First-principles data

crystal  space group  functional  result
cubic TaPb₂FeS₆  Fm3̄m, No. 225  DFT (PBE)  mean atomic volume 21.8 A^3/atom
hexagonal WVSe₄  P6̄m2, No. 187  PBE+D3(BJ)  average DOS within approximately ±0.2 eV of the Fermi level 0.247 states/eV per atom; spin polarization near the Fermi level -30.29 %; maximum atom-resolved spin moment 0.812 Bohr magnetons